{"formula": "(001)-oriented cobalt disulphide surface", "sg": "Pa-3", "case": "t_film = 8.1 Å", "xc": "DFT-PBE", "DOS within ~0.2 eV of E_F [states/eV per atom]": 0.466, "spin polarisation in the vicinity of the Fermi level [%]": -12.84, "largest local magnetic moment (spin contribution) [Bohr magnetons]": 0.392}